Computed values

We ran DFT-PBEsol on Pb2HgS3 (#12) and found that its B_0 is 48 GPa. As measured, BaMoO4 (I41/a) has an optical gap of 4.3 eV (scheelite, powder, solid-state synthesis at 900 C, crystallite size 154 nm, UV-Vis absorption). When scheelite-type BaMoO4 is calculated with mBJ, the calculated band-gap energy is 4.7 eV. When Pb7Sn3 (#12) (+1% biaxial strain in the (001) plane) is calculated with DFT-PBEsol, the D(E) averaged from about 0.2 eV below to about 0.2 eV above E_F is 0.495 states/eV per atom, the ΔE vs. the undeformed cell is 1.450 meV per atom and the direction-averaged in-plane stress σ_ip (positive for tension) is 0.791 GPa. We ran DFT-PBEsol on BaAgIn2Ge (Imm2) (remark: without LO-TO splitting) and found that its highest optical phonon frequency at Γ is 187 1/cm.